tetragonal As$_{4}$GaIn$_{3}$ [P$\bar{4}$m2], (110)-plane biaxial strain: -0.75% by LC-ωPBE -> volume 25.3 Å³/atom
monoclinic P$_{5}$Y [P2$_{1}$/m], ε_[010] = +0.8%, uniaxial by r2SCAN -> volume 20.5 Å³/atom
tetragonal BaNi$_{2}$P$_{4}$ by PBEsol -> volume 17.2 Å³/atom
monoclinic CTaV [Cm] by PET-OMat-S (machine-learned potential) -> volume 12.5 Å³/atom
tetragonal AuPd$_{2}$Sc [P4/mmm] by rVV10 -> volume 17.0 Å³/atom
trigonal Br$_{6}$CsLiRbRh [P3m1], (11$\bar{2}$0)-plane biaxial strain: -1.5% by AM05 -> volume 30.9 Å³/atom
orthorhombic HfRu$_{6}$Sc$_{3}$Zr$_{2}$ [Immm] by r2SCAN+rVV10 -> volume 16.5 Å³/atom
CaZn3Al4 [P4/mmm] by LDA -> volume 17.6 Å³/atom
rhombohedral F$_{3}$K [R$\bar{3}$m] by HSE06 -> volume 15.4 Å³/atom
orthorhombic GaTa [Cmcm] by BEEF-vdW -> volume 16.6 Å³/atom
cubic CoGaMn$_{2}$ [F$\bar{4}$3m], (001)-plane biaxial strain: +2.4% by HSE06 -> volume 14.4 Å³/atom
Nb2CSe2 [R-3m] by r2SCAN+D3(BJ) -> volume 17.3 Å³/atom